DFT results

[r2SCAN+rVV10] Au_6 cluster on the bare buckled-dimer Ge(100) surface in its p(2×2) cell (remark: this method missed its lab check; reactions weren't searched for, so a lower one may exist): energy of a form that breaks surface bonds, relative to the lowest intact form = -0.59 eV
[r2SCAN] amorphous mixed oxide of indium, gallium and zinc in the atomic proportions 3:1:2, O atom (bonded to 3 In and 1 Zn at 1.94 to 2.27 Å), defect-free, melt-quenched sample 2 (remark: such values missed their lab check; a learned potential made the glass): quadrupole coupling C_Q of ¹⁷O = -3.13 MHz, field-gradient asymmetry η = 0.88
[r2SCAN on r2SCAN+rVV10 geometries] bare CoSi2(111) slab whose topmost trilayer is Si–Co–Si, surface Si atom (bonded to 3 Co, and to N of the adsorbate; 0.1 Å above the adsorbate-free surface's top heavy atom) beside intact adsorbed ZrCp(NMe2)3, coverage = 0.91/nm2: Bader charge of Si (ground state) = 0.93 e, Bader charge of Si (with the core hole, counting its charge) = 0.08 e
[r2SCAN+rVV10] non-polar orthorhombic (Pbcn) HfO2 with Y on 6.25% of the cation sites and Ta on 6.25% of the cation sites, stress-free, one quasi-random Hf28Y2Ta2O64 cell (remark: not checked against measurements): shortest edge of the pseudocubic cell = 4.917 Å, middle edge of the pseudocubic cell = 5.210 Å, longest edge of the pseudocubic cell = 5.717 Å
[PBEsol] rock-salt TiN, H_{i} center, at the global minimum of its migration energy profile (remark: a rival form or path lies close; not checked against measurements): relaxation volume = 2.6 Å³
[ωB97M-V//ωB97X-D3(BJ)] gas-phase dissociative ionization e⁻ + BMe(OtBu) → B(OtBu)⁺ (as loosely held pieces) + CH3 + 2 e⁻ (remark: not checked against measurements): thermochemical threshold energy at 0 K = 10.48 eV
[r2SCAN+rVV10 with HSE06 band edges] 3R-MoS2 (R3m, rhombohedral), Ni_{i} center, dopant-favourable growth limit, μ_Ni − μ_Ni(elemental) = 0 eV (remark: a lower state may be missing; not checked against measurements): formation energy with Fermi level at valence band top (charge +1) = 0.21 eV, formation energy with Fermi level at valence band top (charge 0) = 0.38 eV, formation energy with Fermi level in mid gap = 0.38 eV
[RPBE] InSb (F-43m, cubic), under [111] uniaxial tensile stress: true tensile stress (at 15% tensile strain) = 5.69 GPa, true tensile stress (at 16.2% tensile strain) = 5.64 GPa, true tensile stress (at 17.5% tensile strain) = 5.47 GPa
[r2SCAN] threefold-coordinated Si atom with one dangling bond and three Si neighbours, near the interface between HfSiO4 and Si(001), 0.5 Å into the Si from interface 2, the lower (001) face of Si against HfSiO4, total charge +1, reaction: Si-H + H on an anion → bare Si + H2 (remark: one path at one site in one model; the H2 is bound to the site; the end is hardly a minimum; the same calculation in HSE06 missed its lab check): reverse barrier = 0.03 eV
[transition-state theory with Eckart tunneling on ωB97M-V//ωB97X-D3(BJ)] gas-phase proton-transfer reaction WOCl4 + N2H4 → WO(NH2NH)Cl3 + HCl (remark: this method missed its lab check on rates; overstated, as the saddle lies below the reactants): log10 of the rate constant in cm³ molecule⁻¹ s⁻¹ (100 °C, high-pressure limit) = -12.9, log10 of the rate constant in cm³ molecule⁻¹ s⁻¹ (200 °C, high-pressure limit) = -13.3, log10 of the rate constant in cm³ molecule⁻¹ s⁻¹ (300 °C, high-pressure limit) = -13.5, log10 of the rate constant in cm³ molecule⁻¹ s⁻¹ (400 °C, high-pressure limit) = -13.6
[LDA] stack of α-In2Se3 (fourfold side up), α-In2Se3 (fourfold side down) and α-In2Se3 (fourfold side down) (bottom to top) in AcBbA CbBaC AbBcA stacking, stacking notation starts at the bottom, capitals mark anions (remark: not checked against measurements; rough, as the gap is nearly or fully closed): valence band maximum relative to the vacuum above = -6.482 eV, conduction band minimum relative to the vacuum above = -6.561 eV
[r2SCAN] Pd (Fm-3m, cubic), H_{i} center, p(H2) = 1 bar, compound formation neglected (remark: run without spin, though r2SCAN would give the crystal moments; beyond the dilute limit, so only a formal value): log10 of the solubility in H atoms per host atom (100 °C) = -0.1, log10 of the solubility in H atoms per host atom (400 °C) = -1.0, log10 of the solubility in H atoms per host atom (800 °C) = -1.3
[PBE0-D3(BJ)] gaseous WOBr4: dipole moment = 0.70 D, HOMO energy = -8.02 eV, calculated HOMO-LUMO gap = 3.07 eV, zero-point energy = 18.1 kJ/mol, standard entropy at 298 K = 426 J/(mol K), harmonic wavenumber of the strongest infrared band = 276 cm-1
[RPBE//rev-vdW-DF2] MoO2Br(ads) → MoOBr(ads) + O(ads) on Si-terminated Mo3Si(110) (remark: this method puts whole depositions too far uphill): reaction energy (each species adsorbed separately) = 0.07 eV
[LAK on r2SCAN geometries] amorphous Ga-Zn oxide (Ga:Zn = 1:2), Zn atom (neighbours O at 1.96, 1.97, 1.98 and 1.99 Å; nearest metal Ga at 3.14 Å; 5.21 Å from the defect) at interstitial H (charge 0; as a hydroxyl; nearest metals Ga at 2.4 Å, Zn at 2.5 Å, Ga at 2.6 Å, Zn at 2.7 Å and Zn at 2.8 Å) (remark: a learned potential made the glass; this form is never the stable one in HSE06): net s spin on the atom (in its PAW sphere) = 0.004 electrons, net p spin on the atom (in its PAW sphere) = 0.003 electrons, net d spin on the atom (in its PAW sphere) = 0.003 electrons
[r2SCAN+rVV10] anatase TiO2 co-doped with 1 Er on Ti and 1 F on O sites per 8 formula units, lowest arrangement found, stress-free, space group Cmm2, the ideal anatase cell's axes a ≤ b (remark: not checked against measurements): lattice constant a = 3.777 Å, lattice constant b = 3.824 Å, lattice constant c = 9.966 Å, volume per formula unit = 35.98 Å³